- Pt5Zn in P4/mmm: HSEsol density of states within about 0.2 eV of the Fermi level 0.860 states/eV per atom
- TaNb2C2 in R-3m, No. 166: PBEsol+DMFT largest lasting moment of a d shell in the paramagnet 0.083 μB, largest instantaneous moment of a d shell 1.679 μB, mass enhancement of the quasiparticles 1.063
- BaLaTi2O6 in P4/mmm, No. 123: vdW-DF-cx (remark: doubtful: it includes the strain energy of another functional's geometry) energy of formation -3.56 eV/atom
- Nb3Mo5 in P-4m2, No. 115: DFT-PBEsol bulk modulus 244 GPa
- Ba3CaSe4 in P4/mmm, No. 123: DFT-PBEsol bulk modulus 42 GPa
- tin triphosphide in Pmm2, No. 25: DFT-PBEsol (remark: doubtful) mean Fermi velocity 5.995 10⁵ m/s
- Mg2ZnO3 in Immm: SevenNet-l3i5 (machine-learned potential) energy of formation -1.86 eV/atom
- Ga5Al2P3Sb4 in R3m, No. 160: r²SCAN+SOC volume 25.1 Å³/atom
- BaBi2O6 in P-31m, No. 162: DFT-PBEsol energy of formation -1.47 eV/atom
- HfV2Rh9 in P-3m1, No. 164, -0.8% biaxial strain in the (0001) plane: DFT (r2SCAN) strain normal to the (0001) plane 0.419 %
- Sc2SiGe in Amm2, No. 38: hybrid DFT (HSE06) volume 18.5 Å³/atom
- Ga3AlP2Sb2 in P3m1, No. 156: HISS (remark: doubtful) calculated band gap 0.47 eV